With r2SCAN meta-GGA, we obtain for the 119Sn Mössbauer spectrum of full-Heusler ScNi2Sn a Sn isomer shift relative to CaSnO3 or SnO2 of 1.29 mm/s and a Mössbauer quadrupole splitting of tin of 0.00 mm/s. With r2SCAN meta-GGA, we obtain for the 119Sn Mössbauer spectrum of Ta4Sn in C2/m a Sn isomer shift relative to CaSnO3 or SnO2 of 1.54 mm/s, a Mössbauer quadrupole splitting of tin of -1.28 mm/s, a principal component of the electric field gradient at the tin site of 15.4 ×10²¹ V/m² and a ηQ(Sn) of 0.18. Calculations on the 119Sn Mössbauer spectrum of Ca3AuAl3Sn2 in P-62m with r2SCAN meta-GGA yield a Sn isomer shift relative to CaSnO3 or SnO2 of 1.88 mm/s, a Mössbauer quadrupole splitting of tin of 1.84 mm/s, a principal component of the electric field gradient at the tin site of -22.2 ×10²¹ V/m² and a ηQ(Sn) of 0.00. With r2SCAN meta-GGA, we obtain for the 119Sn Mössbauer spectrum of La5RhSn2 in Pbam a Sn isomer shift relative to CaSnO3 or SnO2 of 1.86 mm/s, a Mössbauer quadrupole splitting of tin of -0.41 mm/s, a principal component of the electric field gradient at the tin site of 4.89 ×10²¹ V/m² and a ηQ(Sn) of 0.32. With r2SCAN meta-GGA, we obtain for the 119Sn Mössbauer spectrum of TiV2Sn in Ama2 a Sn isomer shift relative to CaSnO3 or SnO2 of 1.45 mm/s, a Mössbauer quadrupole splitting of tin of -0.14 mm/s, a principal component of the electric field gradient at the tin site of 1.53 ×10²¹ V/m² and a ηQ(Sn) of 0.78. Calculations on the 119Sn Mössbauer spectrum of NaAuSnTe2 in P2/c with r2SCAN+rVV10 yield a Sn isomer shift relative to CaSnO3 or SnO2 of 2.99 mm/s, a Mössbauer quadrupole splitting of tin of -1.08 mm/s, a principal component of the electric field gradient at the tin site of 12.9 ×10²¹ V/m² and a ηQ(Sn) of 0.27. With r2SCAN+rVV10, we obtain for the 119Sn Mössbauer spectrum of Li3PaSn2Te6 in C2/m a Sn isomer shift relative to CaSnO3 or SnO2 of 3.67 mm/s, a Mössbauer quadrupole splitting of tin of 0.08 mm/s, a principal component of the electric field gradient at the tin site of -0.91 ×10²¹ V/m² and a ηQ(Sn) of 0.61. Calculations on the 119Sn Mössbauer spectrum of In10SnS14 in Pm with r2SCAN meta-GGA yield a Sn isomer shift relative to CaSnO3 or SnO2 of 3.67 mm/s, a Mössbauer quadrupole splitting of tin of 0.52 mm/s, a principal component of the electric field gradient at the tin site of -6.04 ×10²¹ V/m² and a ηQ(Sn) of 0.53. With r2SCAN meta-GGA, we obtain for the 119Sn Mössbauer spectrum of RhPd14Sn in Amm2 a Sn isomer shift relative to CaSnO3 or SnO2 of 1.43 mm/s, a Mössbauer quadrupole splitting of tin of 0.22 mm/s, a principal component of the electric field gradient at the tin site of -2.51 ×10²¹ V/m² and a ηQ(Sn) of 0.70. Calculations on the 119Sn Mössbauer spectrum of PtSnTe in P213 with r2SCAN meta-GGA yield a Sn isomer shift relative to CaSnO3 or SnO2 of 2.07 mm/s, a Mössbauer quadrupole splitting of tin of -1.60 mm/s, a principal component of the electric field gradient at the tin site of 19.3 ×10²¹ V/m² and a ηQ(Sn) of 0.00. With r2SCAN meta-GGA, we obtain for the 119Sn Mössbauer spectrum of BaMgIn2Sn in Imm2 a Sn isomer shift relative to CaSnO3 or SnO2 of 1.97 mm/s, a Mössbauer quadrupole splitting of tin of 1.35 mm/s, a principal component of the electric field gradient at the tin site of -16.3 ×10²¹ V/m² and a ηQ(Sn) of 0.14. Calculations on the 119Sn Mössbauer spectrum of MnSnGeO6 in P42nm with r2SCAN meta-GGA yield a Sn isomer shift relative to CaSnO3 or SnO2 of 0.07 mm/s, a Mössbauer quadrupole splitting of tin of 0.47 mm/s, a principal component of the electric field gradient at the tin site of -4.94 ×10²¹ V/m² and a ηQ(Sn) of 0.95. Calculations on the 119Sn Mössbauer spectrum of Li6Sn2O7 in P-1 with r2SCAN meta-GGA yield a Sn isomer shift relative to CaSnO3 or SnO2 of 0.17 mm/s, a Mössbauer quadrupole splitting of tin of -0.60 mm/s, a principal component of the electric field gradient at the tin site of 6.42 ×10²¹ V/m² and a ηQ(Sn) of 0.91. With r2SCAN meta-GGA, we obtain for the 119Sn Mössbauer spectrum of CuInSn in C2/m a Sn isomer shift relative to CaSnO3 or SnO2 of 2.43 mm/s, a Mössbauer quadrupole splitting of tin of 0.85 mm/s, a principal component of the electric field gradient at the tin site of -10.1 ×10²¹ V/m² and a ηQ(Sn) of 0.31. Calculations on the 119Sn Mössbauer spectrum of Pr3Sn in Pm-3m with r2SCAN meta-GGA yield a Sn isomer shift relative to CaSnO3 or SnO2 of 1.74 mm/s and a Mössbauer quadrupole splitting of tin of 0.00 mm/s. With r2SCAN meta-GGA, we obtain for the 119Sn Mössbauer spectrum of Rh3In2Sn2 in R-3m a Sn isomer shift relative to CaSnO3 or SnO2 of 1.53 mm/s, a Mössbauer quadrupole splitting of tin of -1.04 mm/s, a principal component of the electric field gradient at the tin site of 12.5 ×10²¹ V/m² and a ηQ(Sn) of 0.00. Calculations on the 119Sn Mössbauer spectrum of Mn2Ti3Sn(PO4)6 in R3 with r2SCAN meta-GGA yield a Sn isomer shift relative to CaSnO3 or SnO2 of -0.23 mm/s, a Mössbauer quadrupole splitting of tin of -0.06 mm/s, a principal component of the electric field gradient at the tin site of 0.72 ×10²¹ V/m² and a ηQ(Sn) of 0.00. Calculations on the 119Sn Mössbauer spectrum of In8SnBi2 in Immm with r2SCAN meta-GGA yield a Sn isomer shift relative to CaSnO3 or SnO2 of 2.75 mm/s, a Mössbauer quadrupole splitting of tin of -0.73 mm/s, a principal component of the electric field gradient at the tin site of 8.83 ×10²¹ V/m² and a ηQ(Sn) of 0.10. Calculations on the 119Sn Mössbauer spectrum of K2Sn(NH2)6 in R-3 with r2SCAN meta-GGA yield a Sn isomer shift relative to CaSnO3 or SnO2 of 0.46 mm/s, a Mössbauer quadrupole splitting of tin of -0.12 mm/s, a principal component of the electric field gradient at the tin site of 1.47 ×10²¹ V/m² and a ηQ(Sn) of 0.00. Calculations on the 119Sn Mössbauer spectrum of NiSnF6·6H2O in R-3 with r2SCAN+rVV10 yield a Sn isomer shift relative to CaSnO3 or SnO2 of -0.28 mm/s, a Mössbauer quadrupole splitting of tin of -0.01 mm/s, a principal component of the electric field gradient at the tin site of 0.117 ×10²¹ V/m² and a ηQ(Sn) of 0.00. Calculations on the 119Sn Mössbauer spectrum of FeSnCl4 in P21/c with r2SCAN+rVV10 yield a Sn isomer shift relative to CaSnO3 or SnO2 of 4.09 mm/s, a Mössbauer quadrupole splitting of tin of 0.71 mm/s, a principal component of the electric field gradient at the tin site of -8.45 ×10²¹ V/m² and a ηQ(Sn) of 0.31. With r2SCAN meta-GGA, we obtain for the 119Sn Mössbauer spectrum of Y12Ni6Sn in Im-3 a Sn isomer shift relative to CaSnO3 or SnO2 of 1.66 mm/s and a Mössbauer quadrupole splitting of tin of 0.00 mm/s. With r2SCAN meta-GGA, we obtain for the 119Sn Mössbauer spectrum of Ba2Rh4InSn in P-3m1 a Sn isomer shift relative to CaSnO3 or SnO2 of 1.62 mm/s, a Mössbauer quadrupole splitting of tin of -1.10 mm/s, a principal component of the electric field gradient at the tin site of 13.3 ×10²¹ V/m² and a ηQ(Sn) of 0.00. With r2SCAN meta-GGA, we obtain for the 119Sn Mössbauer spectrum of Ta2Nb5Sn in I4/mmm a Sn isomer shift relative to CaSnO3 or SnO2 of 1.43 mm/s, a Mössbauer quadrupole splitting of tin of -0.27 mm/s, a principal component of the electric field gradient at the tin site of 3.26 ×10²¹ V/m² and a ηQ(Sn) of 0.00. Calculations on the 119Sn Mössbauer spectrum of Sc3SnN in Pm-3m with r2SCAN meta-GGA yield a Sn isomer shift relative to CaSnO3 or SnO2 of 1.57 mm/s and a Mössbauer quadrupole splitting of tin of 0.00 mm/s. Calculations on the 119Sn Mössbauer spectrum of hexagonal diamond Sn in P63/mmc with r2SCAN meta-GGA yield a Sn isomer shift relative to CaSnO3 or SnO2 of 1.98 mm/s, a Mössbauer quadrupole splitting of tin of -0.08 mm/s, a principal component of the electric field gradient at the tin site of 0.92 ×10²¹ V/m² and a ηQ(Sn) of 0.00. Calculations on the 119Sn Mössbauer spectrum of Mg3Rh2PdSn3 in P-62m with r2SCAN meta-GGA yield a Sn isomer shift relative to CaSnO3 or SnO2 of 1.73 mm/s, a Mössbauer quadrupole splitting of tin of -0.84 mm/s, a principal component of the electric field gradient at the tin site of 9.92 ×10²¹ V/m² and a ηQ(Sn) of 0.41. With r2SCAN+rVV10, we obtain for the 119Sn Mössbauer spectrum of Rb3CaSn2Br9 in P-3m1 a Sn isomer shift relative to CaSnO3 or SnO2 of 4.16 mm/s, a Mössbauer quadrupole splitting of tin of 0.00 mm/s, a principal component of the electric field gradient at the tin site of -0.049 ×10²¹ V/m² and a ηQ(Sn) of 0.00. With r2SCAN meta-GGA, we obtain for the 119Sn Mössbauer spectrum of SrNiSn in C2/m a Sn isomer shift relative to CaSnO3 or SnO2 of 1.90 mm/s, a Mössbauer quadrupole splitting of tin of -1.64 mm/s, a principal component of the electric field gradient at the tin site of 17.6 ×10²¹ V/m² and a ηQ(Sn) of 0.88. With r2SCAN+rVV10, we obtain for the 119Sn Mössbauer spectrum of SrAgSnTe3 in P21/m a Sn isomer shift relative to CaSnO3 or SnO2 of 2.92 mm/s, a Mössbauer quadrupole splitting of tin of 0.50 mm/s, a principal component of the electric field gradient at the tin site of -5.98 ×10²¹ V/m² and a ηQ(Sn) of 0.19. Calculations on the 119Sn Mössbauer spectrum of AgAuSnSe4 in Imma with r2SCAN+rVV10 yield a Sn isomer shift relative to CaSnO3 or SnO2 of 1.62 mm/s, a Mössbauer quadrupole splitting of tin of 0.86 mm/s, a principal component of the electric field gradient at the tin site of -10.3 ×10²¹ V/m² and a ηQ(Sn) of 0.23. With r2SCAN meta-GGA, we obtain for the 119Sn Mössbauer spectrum of Pd5SnSe in P4/mmm a Sn isomer shift relative to CaSnO3 or SnO2 of 1.50 mm/s, a Mössbauer quadrupole splitting of tin of 0.21 mm/s, a principal component of the electric field gradient at the tin site of -2.55 ×10²¹ V/m² and a ηQ(Sn) of 0.00.